First-principles data

| Compound | Symmetry | Case | Functional | Remark | Isotropic hyperfine coupling to arsenic-75 [MHz] | Axial component T of the As-75 hyperfine tensor (A∥ = a_iso + 2T) [MHz] |
|---|---|---|---|---|---|---|
| cubic gallium monoarsenide | - | P dopant on a Ga site, charge +1, spin 1/2, about C3v symmetry, nucleus: As with 4 Ga at 2.45 Å, 7.99 Å from the atom with the most spin, mean of 6 alike | PBEsol on HSE06 geometries | rough, as it's sensitive to the k-mesh; the isotropic part lacks core polarization; in a test radical the isotropic part was over 25% off the all-electron value | 26.8 | 0.55 |
| alpha-quartz SiO2 | P3221 | As on Si's site next to interstitial H, charge +1, spin 1/2, about C1 symmetry, nucleus: As with 4 O at 1.71 to 2.20 Å, part of the defect and with the most spin | PBEsol on HSE06 geometries | this charge is never the stable one; the isotropic part lacks core polarization; in a test radical the isotropic part was over 25% off the all-electron value | 3823 | 88.7 |
| diamond (carbon) | - | substitutional As, charge 0, spin 1/2, about C3v symmetry, nucleus: As with 4 C at 1.77 to 1.79 Å, part of the defect and with the most spin | PBEsol on HSE06 geometries | the cell is far too small for this state; the isotropic part lacks core polarization; in a test radical the isotropic part was over 25% off the all-electron value | 3.08 | 24.5 |
| elemental silicon-I | - | defect pair of substitutional As and a vacancy, charge 0, spin 1/2, about Cs symmetry, nucleus: As with 3 Si at 2.40 to 2.41 Å, part of the defect, 3.75 Å from the atom with the most spin | HSE06 | the isotropic part lacks core polarization; in a test radical the isotropic part was over 25% off the all-electron value | 51.9 | 1.42 |